Calculated properties

AlCdSbTe (No. 160) by r2SCAN+rVV10 -> shear modulus 22 GPa, Young's modulus 58 GPa
NbO (No. 221) by r2SCAN -> shear modulus 159 GPa, Young's modulus 395 GPa
Hf3Si2 (P4/mbm) by r2SCAN -> shear modulus 105 GPa, Young's modulus 255 GPa
alpha-V$_{2}$Zn$_{2}$O$_{7}$ (No. 15) by r2SCAN -> shear modulus 32 GPa, Young's modulus 81 GPa